Calculated properties

Formula; Space group; Case; Method; Remark; E_vac − E_VBM [eV]
C4H4CdN4O6; P21/c; (001) surface, ending in O (out of CHO) over O, N (out of HN), O (out of HO) and O, from the bulk band edges; hybrid DFT (HSE06); -; 9.28
ordered Ba0.25Sr0.75O; Pm-3m; (100) face, Sr2O2-terminated, with BaSrO2 beneath, from the bulk band edges; hybrid DFT (HSE06); -; 4.18
barium neodymium cobalt oxide BaNd2CoO5; Immm; (011) face, terminated by a half-occupied layer of Ba, with O beneath, from the bulk band edges; hybrid DFT (HSE06); 4f levels left out; 3.35
copper chromium zirconium sulfide CuCrZrS4; Imma; (110) face, terminated by a half-occupied layer of Cu, with S beneath, from the bulk band edges; hybrid DFT (HSE06); -; 5.85
strontium tin oxide Sr3Sn2O7; Cmcm; (111) face, O-terminated, with 2 Sr beneath, from the bulk band edges; hybrid DFT (HSE06); -; 5.58
Y2CoF8; C2/m; (11-1) surface, ending in F over YF, F and F, from the bulk band edges; r2SCAN+U; -; 6.82
Ca2SiO3(OH)2; Pbca; (001) surface, ending in half a plane of O over H, O, Si, Ca, 2 O and H, from the bulk band edges; hybrid DFT (HSE06); -; 7.56
KPrSiS4; P21; (001) face, K-terminated, with S beneath, from the bulk band edges; hybrid DFT (HSE06); 4f levels left out; 4.98